Computed values

Calculations on Cd$_{7}$S$_{5}$Te$_{2}$ (R3m) with Stillinger-Weber (force field) yield an incompressibility of 55 GPa. With PET-OMAD-S (machine-learned potential), we obtain for thallium bismuth selenide (Tl$_{3}$BiSe$_{3}$) (R3m) an incompressibility of 23 GPa. With PBEsol, we obtain for strontium lithium arsenide (SrLiAs) (P$\bar{6}$m2) an incompressibility of 41 GPa. Calculations on ScSbSe3 (P21/m) with r2SCAN yield an incompressibility of 24 GPa. Calculations on In$_{3}$Ga$_{2}$As$_{2}$Bi$_{3}$ (R3m) with PET-MAD-S 1.6+D3(BJ) (machine-learned potential) yield an incompressibility of 46 GPa. With PET-OMat-S (machine-learned potential), we obtain for the Mg-Cu-Al compound MgCuAl (P$\bar{6}$2m) an incompressibility of 76 GPa. Calculations on the Sc-Cu-In compound Sc$_{2}$CuIn (P4/mmm) with HSE06 yield an incompressibility of 81 GPa. With PBEsol, we obtain for cesium gold arsenide (Cs$_{2}$AuAs) (Cmcm) an incompressibility of 18 GPa. Calculations on HfZrCSe (P$\bar{6}$m2) with PBEsol yield an incompressibility of 170 GPa. With HSE06, we obtain for titanium aluminum oxide (Ti$_{6}$Al$_{2}$O) (Fm$\bar{3}$m) an incompressibility of 148 GPa. Calculations on Lu2PtPd (Fm-3m) with PBEsol yield an incompressibility of 125 GPa. Calculations on ZnGa$_{6}$SiN$_{8}$ (P$\bar{4}$2m) with PET-MAD-S 1.6 (machine-learned potential) yield an incompressibility of 190 GPa. With PBEsol, we obtain for Ti$_{3}$VCN (Imm2) an incompressibility of 193 GPa. Calculations on MnP-type IrSi (Pnma) with PET-OMAD-S (machine-learned potential) yield an incompressibility of 218 GPa. With PBEsol, we obtain for barium gold phosphide (Ba$_{2}$AuP) (Fm$\bar{3}$m) an incompressibility of 44 GPa. With PBEsol, we obtain for the Ta-Nb-Cu-Al compound TaNbCuAl$_{3}$ (R3m) an incompressibility of 167 GPa.